HSE06 on r2SCAN geometries gives an O atom (bonded to 2 In and 2 Zn; 3.45 Å from the defect) at interstitial H (charge -1; as H on metal; nearest metals Ga at 1.6 Å, Zn at 2.5 Å, Zn at 2.8 Å, Ga at 3.1 Å and Ga at 3.2 Å) in a-InGaZnO4 model prepared by cooling at 270 K/ps (remark: such values missed their lab check; a learned potential made the glass; usually not the lowest form at this charge) an oxygen-17 quadrupolar coupling C_Q of 2.24 MHz.